DFT results

Zn$_{2}$SnSiAs$_{4}$ in I-42m, No. 121 ((001) plane strained biaxially by +0.8%) was studied in DFT-r2SCAN, where its lowest optical phonon at the zone centre (negative if imaginary) equals 71.96 cm⁻¹.
HfTiSe2Te2 in P3m1 was studied in rVV10 (remark: without LO-TO splitting), where its highest zone-center phonon frequency equals 264 cm⁻¹.
CaMgZn in I4mm, No. 107 was studied in DFT-PBEsol, where its formation energy equals -0.1 eV per atom.
CsCuAlF$_{6}$ in C2, No. 5 (at the lattice parameters of CsAgAlF$_{6}$) was studied in DFT-r2SCAN, where its net magnetic moment equals 0.1 μB per atom.
Within DFT-r2SCAN, CsTlTiF$_{6}$ in P312, No. 149 (at the lattice parameters of CsTlZrF$_{6}$) is found to have a mean electronic relative permittivity of 2.179, a long-wavelength refractive index (mean over directions) of 1.476 and a birefringence (extraordinary less ordinary index) of -0.098.
Within DFT-HSE06, PdRuF$_{6}$ in R-3, No. 148 ((0001) plane strained biaxially by -0.5%) is found to have a largest spin moment on one atom of 1.720 μB.
Al$_{3}$As$_{2}$Sb in P3m1, No. 156 was studied in DFT-PBEsol, where its calculated smallest direct gap equals 0.647 eV.
Within PET-OMat-S (machine-learned potential), Sc3Pt2 in P-3m1 is found to have a volume of 21 Å³ per atom.
Within DFT-HSE06, AlPbO$_{3}$ in P-31m, No. 162 (uniaxial [11-20] strain of -1%) is found to have a mean transverse strain of 0.250 %.
Within r2SCAN+D4, MgCdZn$_{3}$S$_{5}$ in R3m, No. 160 ((0001) plane strained biaxially by -1%) is found to have a calculated band gap of 2.3 eV.
Within DFT-HSE06, Cu2Al2SeSTe2 in C2 (under uniaxial strain of +1.5% in the [010] direction) is found to have a calculated band gap of 1.8 eV.
Within DFT-HSE06, VC in Cmcm (on the lattice of VB) (remark: without LO-TO splitting) is found to have a highest zone-center phonon frequency of 513 cm⁻¹.
Cs$_{2}$PoBr$_{2}$Cl$_{4}$ in I4/mmm, No. 139 was studied in DFT-r2SCAN, where its mean electron effective mass equals 0.60 electron masses.
SrSnS$_{2}$ in Pm, No. 6 was studied in PET-OMat-S (machine-learned potential), where its lowest optical phonon at the zone centre (negative if imaginary) equals 65.57 cm⁻¹.
TaW$_{2}$MoCo$_{2}$ in Fmm2, No. 42 was studied in SevenNet-l3i5 (machine-learned potential), where its lowest optical phonon at the zone centre (negative if imaginary) equals 93.96 cm⁻¹.
HgCd$_{2}$SSe$_{2}$ in P3m1, No. 156 was studied in DFT-HSE06, where its calculated band gap equals 0.0 eV.